First-principles data

amorphous oxide with a metal composition of In:Ga:Zn = 2:2:1, Zn atom (neighbours O at 1.94, 2.01, 2.06 and 2.13 Å; H at 1.91 Å; nearest metal Zn at 2.99 Å; 1.91 Å from the defect) at interstitial H (charge -1; as H on metal; nearest metals Zn at 1.9 Å, In at 1.9 Å, In at 2.1 Å, In at 3.2 Å and In at 3.3 Å)
functional: r2SCAN meta-GGA
remark: such values missed their lab check; a learned potential made the glass; usually not the lowest form at this charge; the sign means little, as η is near 1
⁶⁷Zn NQCC (C_Q): -18.2 MHz
ηQ: 0.95

amorphous oxide with a metal composition of In:Ga:Zn = 4:2:3, Zn atom (bonded to 4 O at 1.98 to 2.02 Å), pristine, quenched model 4
functional: r2SCAN meta-GGA
remark: such values missed their lab check; a learned potential made the glass
⁶⁷Zn NQCC (C_Q): 15.4 MHz
ηQ: 0.74

amorphous In-Zn oxide (In:Zn = 1:3), Zn atom (bonded to 4 O; 3.56 Å from the defect) at an O vacancy (charge +2; the missing O was bonded to 1 In and 3 Zn; nearest metals Zn at 1.9 Å, In at 2.6 Å, Zn at 2.7 Å, Zn at 2.7 Å and Zn at 3.1 Å)
functional: LAK on r2SCAN geometries
remark: such values missed their lab check; a learned potential made the glass
⁶⁷Zn NQCC (C_Q): 14.1 MHz

amorphous oxide with a metal composition of In:Ga:Zn = 1:3:2, Zn atom (bonded to 5 O; to 4 O without the defect; 3.42 Å from the defect) at an O vacancy (charge +2; the missing O was bonded to 1 In and 2 Ga; nearest metals Ga at 2.3 Å, In at 2.3 Å, Ga at 2.8 Å, Ga at 3.2 Å and Ga at 3.2 Å)
functional: LAK on r2SCAN geometries
remark: such values missed their lab check; a learned potential made the glass
⁶⁷Zn NQCC (C_Q): 18.0 MHz

amorphous Ga-Zn-O with Ga:Zn = 1:5, Zn atom (bonded to 4 O; to 5 O without the defect; 3.09 Å from the defect) at interstitial H (charge +1; as a hydroxyl; nearest metals Zn at 2.4 Å, Zn at 2.4 Å, Zn at 2.6 Å, Zn at 2.8 Å and Zn at 2.8 Å)
functional: HSE06 on r2SCAN geometries
remark: such values missed their lab check; a learned potential made the glass; includes a lasting rearrangement of the glass; the sign means little, as η is near 1
⁶⁷Zn NQCC (C_Q): -21.6 MHz

amorphous In-Ga-Zn oxide (In:Ga:Zn = 5:1:6), Zn atom (bonded to 5 O; 3.35 Å from the defect) at interstitial H (charge -1; as H on metal; nearest metals In at 1.9 Å, Zn at 1.9 Å, Zn at 3.0 Å, In at 3.1 Å and In at 3.3 Å)
functional: r2SCAN meta-GGA
remark: such values missed their lab check; a learned potential made the glass; usually not the lowest form at this charge; the sign means little, as η is near 1
⁶⁷Zn NQCC (C_Q): -16.2 MHz
ηQ: 0.97

amorphous InGaZnO4 of low density (5.24 g/cm³), Zn atom (bonded to 4 O at 1.92 to 2.09 Å), defect-free, quenched sample 4
functional: r2SCAN meta-GGA
remark: such values missed their lab check; a learned potential made the glass
⁶⁷Zn NQCC (C_Q): 19.1 MHz
ηQ: 0.71

amorphous In-Zn oxide (In:Zn = 1:5), Zn atom (bonded to 4 O; 3.25 Å from the defect) at interstitial H (charge -1; as H on metal; nearest metals Zn at 1.6 Å, Zn at 1.7 Å, Zn at 2.4 Å, Zn at 2.6 Å and Zn at 3.1 Å)
functional: LAK on r2SCAN geometries
remark: such values missed their lab check; a learned potential made the glass; usually not the lowest form at this charge
⁶⁷Zn NQCC (C_Q): 16.8 MHz

amorphous oxide with a metal composition of In:Ga:Zn = 1:1:2, Zn atom (bonded to 4 O; 3.47 Å from the defect) at interstitial H (charge -1; as H on metal; nearest metals Zn at 1.7 Å, In at 2.1 Å, Zn at 2.3 Å, Ga at 2.6 Å and In at 3.2 Å)
functional: HSE06 on r2SCAN geometries
remark: such values missed their lab check; a learned potential made the glass; usually not the lowest form at this charge
⁶⁷Zn NQCC (C_Q): -17.3 MHz

amorphous In-Zn-O with In:Zn = 1:1, Zn atom (bonded to 4 O; to 5 O without the defect; 2.28 Å from the defect) at an O vacancy holding two H (charge +2; as one H on metal and a hydroxyl; the missing O was bonded to 3 In and 1 Zn; nearest metals Zn at 1.9 Å, In at 2.2 Å, In at 2.2 Å, In at 2.7 Å and Zn at 3.3 Å)
functional: r2SCAN meta-GGA
remark: such values missed their lab check; a learned potential made the glass; the structure isn't a minimum in HSE06
⁶⁷Zn NQCC (C_Q): -18.1 MHz
ηQ: 0.49

amorphous In-Zn-O with In:Zn = 5:1, Zn atom (bonded to 5 O; 2.87 Å from the defect) at an O vacancy holding one H (charge -1; as H on metal; the missing O was bonded to 3 In; nearest metals In at 1.9 Å, In at 2.0 Å, In at 2.4 Å, In at 2.7 Å and Zn at 4.0 Å)
functional: r2SCAN meta-GGA
remark: such values missed their lab check; a learned potential made the glass; the structure isn't a minimum in HSE06; it may ionize in a larger cell; metals trap two of the electrons, and in HSE06 such forms are almost never as stable as charge +1
⁶⁷Zn NQCC (C_Q): 33.9 MHz
ηQ: 0.70

amorphous In-Ga-Zn oxide (In:Ga:Zn = 2:1:2), Zn atom (bonded to 4 O; 2.46 Å from the defect) at interstitial H (charge +1; as a hydroxyl; nearest metals Zn at 2.5 Å, Zn at 2.5 Å, Zn at 2.5 Å, In at 2.6 Å and In at 2.7 Å)
functional: LAK on r2SCAN geometries
remark: such values missed their lab check; a learned potential made the glass; the structure isn't a minimum in HSE06; the sign means little, as η is near 1
⁶⁷Zn NQCC (C_Q): 17.5 MHz

amorphous oxide with a metal composition of In:Ga:Zn = 5:1:3, Zn atom (bonded to 4 O at 1.93 to 2.03 Å), pristine, quenched model 4
functional: r2SCAN meta-GGA
remark: such values missed their lab check; a learned potential made the glass
⁶⁷Zn NQCC (C_Q): 21.8 MHz
ηQ: 0.43

amorphous In-Ga-Zn oxide (In:Ga:Zn = 1:3:6), Zn atom (neighbours O at 1.85, 1.88 and 1.93 Å; nearest metal Zn at 2.81 Å; 2.71 Å from the defect) at interstitial H (charge +1; as a hydroxyl; nearest metals Ga at 2.4 Å, Zn at 2.6 Å, Zn at 2.7 Å, Zn at 2.8 Å and Ga at 3.2 Å)
functional: r2SCAN meta-GGA
remark: such values missed their lab check; a learned potential made the glass
⁶⁷Zn NQCC (C_Q): 55.1 MHz
ηQ: 0.28

amorphous In-Zn-O with In:Zn = 1:2, Zn atom (bonded to 4 O; 3.87 Å from the defect) at interstitial H (charge -1; as a hydroxyl; nearest metals Zn at 2.4 Å, In at 2.4 Å, In at 2.8 Å, Zn at 3.0 Å and In at 3.0 Å)
functional: r2SCAN meta-GGA
remark: such values missed their lab check; a learned potential made the glass; it may ionize in a larger cell; metals trap two of the electrons, and in HSE06 such forms are almost never as stable as charge +1
⁶⁷Zn NQCC (C_Q): 14.0 MHz
ηQ: 0.87

amorphous In-Ga-Zn oxide (In:Ga:Zn = 1:1:4), Zn atom (bonded to 4 O; 3.23 Å from the defect) at interstitial H (charge +1; as a hydroxyl; nearest metals Ga at 2.5 Å, Zn at 2.5 Å, Zn at 2.6 Å, Zn at 2.7 Å and In at 2.8 Å)
functional: r2SCAN meta-GGA
remark: such values missed their lab check; a learned potential made the glass
⁶⁷Zn NQCC (C_Q): -20.9 MHz
ηQ: 0.73